When Ca4Au (Pm-3m) is calculated with LDA, the DOS near EF (about ±0.2 eV) is 1.068 states/eV per atom.